| formula | system | method | work function change upon adsorption [eV] |
|---|---|---|---|
| (EtCp)2Ru adsorbed on clean Al(111) | non-dissociative adsorption, θ = 0.91 nm⁻² | r2SCAN+rVV10 | -0.36 |